Within r2SCAN+rVV10, a Si atom (in Cl5Si2; bonded to 3 Cl and Si) of reacted Si2Cl6 (split into Cl5Si2 (on O and Zn) and Cl (on Ga)) on bare, unpassivated amorphous InGaZnO4 (θ = 0.86 nm⁻²) (remark: one small patch, and a learned potential made the glass; other products may be lower) is found to have a minimum Si–Cl bond length of 2.02 Å, a longest Si-Cl bond distance of 2.14 Å, a r(Si-Si) of 2.37 Å and a z coordinate relative to the highest non-hydrogen atom of the slab without adsorbate of 1.4 Å. Within r2SCAN+rVV10, a Si atom (bonded to 4 Cl, and to O of the surface) of intact adsorbed SiCl4 on hydroxylated MgO(111), with 13.1 bridging OH per nm² (coverage 1.09 per nm²) (remark: a bond of the surface opens) is found to have a minimum Si–Cl bond length of 2.10 Å, a longest Si-Cl bond distance of 2.29 Å, a distance from adsorbate Si to the bonded surface O atom of 1.68 Å and a z coordinate relative to the highest non-hydrogen atom of the slab without adsorbate of 2.5 Å. A Si atom (bonded to 4 Cl, and to O of the surface) of intact adsorbed SiCl4 on surface-hydroxylated m-HfO2(-111) (2.3 OH_t and 2.3 OH_br per nm²) (θ = 0.76 nm⁻²) was studied in r2SCAN+rVV10 (remark: at best metastable, as a reacted form is lower), where its minimum Si–Cl bond length equals 2.04 Å, its longest Si-Cl bond distance equals 2.26 Å, its distance from adsorbate Si to the bonded surface O atom equals 1.70 Å and its z coordinate relative to the highest non-hydrogen atom of the slab without adsorbate equals 1.5 Å. Within r2SCAN+rVV10, a Si atom (in Cl5Si2; bonded to 2 Cl and Si, and to N of the surface) of reacted Si2Cl6 (split into Cl5H2NSi2 (with NH2 from the slab, with no bond to the surface) and Cl (on Al)) on AlN(0001) surface with 3/4 of the topmost Al atoms terminated by NH2 and the remaining 1/4 by NH3 (θ = 1.00 nm⁻²) (remark: the slab has an unscreened polarization field; other products may be lower) is found to have a minimum Si–Cl bond length of 2.04 Å, a longest Si-Cl bond distance of 2.06 Å, a r(Si-Si) of 2.36 Å, a distance from adsorbate Si to the bonded surface N atom of 1.68 Å and a z coordinate relative to the highest non-hydrogen atom of the slab without adsorbate of 3.9 Å.